Computed values

## K2HfTaO6 in Fm-3m, #225, neutral point defect v_Hf, 40-atom supercell
PBEsol results
density of states within about 0.4 eV of the Fermi level: 0.772 states/eV per atom

## La4Bi2AsN2 in C2/m, #12
r²SCAN results
lattice constant a: 16.42 Å
lattice constant b: 4.238 Å
lattice constant c: 9.262 Å

## LaAgZn2 in Fm-3m, #225
HSEsol results
density of states within about 0.4 eV of the Fermi level: 0.376 states/eV per atom

## CdHg5S3Se3 in Cm
PBEsol results
energy of mixing from Hg2SSe and Cd2SSe in the R3m structure: 4.576 meV/atom

## ZrSn3Se8 in P2/m, #10, free-standing 2D crystal, 1-layer slab
SOGGA results
electron affinity: 5.74 eV

## BaMo3Te3 in P63/m, #176, (0001) face, 6.8 Å slab
r²SCAN results
surface energy: 0.80 J/m2

## InSnBi in I4mm, #107, (100) face, 9.0 Å slab
SOGGA results
work function: 3.97 eV

## Zr4Se3Te5 in Pm, #6, free-standing 2D crystal, 1-layer slab
HSE06+D3(BJ) results
remark: doubtful
ionization energy: 5.05 eV

## BaTlSb in P63mc, #186, (11-20) face, 9.7 Å slab
r2SCAN+SOC results
remark: doubtful: it includes the strain energy of another functional's geometry
surface energy: 0.44 J/m2

## zinc bromide in I-42d, #122, (110) face, 8.2 Å slab
HSE12 results
ionization energy: 8.19 eV

## SrMgC4 in C2/m, #12
r²SCAN results
remark: doubtful: the cell and its end members may not have kept one structure
energy of mixing from MgC2 and SrC2 in the C2/m structure: 0.513 meV/atom

## YIn6, (100) film, about 10 Å thick, with Ga for the outermost In
r²SCAN results
density of states within about 0.2 eV of the Fermi level: 0.442 states/eV per atom

## CaCrF5 in C2/c, #15
evGW@r2SCAN results
computed band gap: 8.83 eV

## Sc3Rh2Al in P4/mmm, (110) surface, 6.8 Å film
HSE06 results
remark: doubtful
density of states within about 0.2 eV of the Fermi level: 0.504 states/eV per atom

## Sr2HgP2 in Cmc21, #36
PET-OMAD-S (machine-learned potential) results
bulk modulus: 45 GPa

## Ag2CuPS4 in I-4, #82
PBEsol results
lowest optical phonon at the zone centre (negative if imaginary): 16.76 cm⁻¹